DFT results

stishovite (SiO2), (101)-oriented surface, 9.0-Å-thick slab; HSEsol (remark: doubtful: it includes the strain energy of another functional's geometry); surface energy: 2.4 J/m² [experiment: SiO2 (phase not stated): mean surface energy = 0.287 J/m² (surface free energy in vacuo)]
Co3Ni in Pmmn, (100)-oriented surface, 4.0-Å-thick slab; HSE12s (remark: doubtful: it includes the strain energy of another functional's geometry); surface energy: 1.1 J/m²
Ca4S3 in R-3m, (10-11)-oriented surface, 10.2-Å-thick slab; r²SCAN+D3(BJ)-ATM; surface energy: 1.2 J/m²
orthorhombic RuB2, (110)-oriented surface, 4.9-Å-thick slab; MS0 (remark: doubtful: it includes the strain energy of another functional's geometry); surface energy: 2.3 J/m²
ZnMoF6 in R-3, (11-20)-oriented surface, 13.0-Å-thick slab; GGA-PBEsol; surface energy: 0.5 J/m²
In4N3As in P3m1, (11-20)-oriented surface, 7.3-Å-thick slab; r²SCAN; surface energy: 0.7 J/m²
Sc2Zr2Ag in I4/mmm, (110) surface, 9.0 Å film; SevenNet-l3i5 (machine-learned potential); surface energy: 0.8 J/m²
W4Mo3 in R3m, (11-20) surface, 11.1 Å film; r²SCAN+rVV10+SOC (remark: doubtful: it includes the strain energy of another functional's geometry); surface energy: 3.7 J/m²
KIrSe2 in R-3m, (11-20)-oriented surface, 11.6-Å-thick slab; r²SCAN+SOC (remark: doubtful: it includes the strain energy of another functional's geometry); surface energy: 0.8 J/m²
In2Ga3P4As in Cm, (010)-oriented surface, 8.0-Å-thick slab; r²SCAN; surface energy: 0.7 J/m²
TaIr5 in Cmmm, (010)-oriented surface, 17.4-Å-thick slab; vdW-DF2; surface energy: 2.0 J/m²
NbMn4P2 in P42/mnm, (001)-oriented surface, 9.0-Å-thick slab; r²SCAN+rVV10 (remark: doubtful: it includes the strain energy of another functional's geometry); surface energy: 3.2 J/m²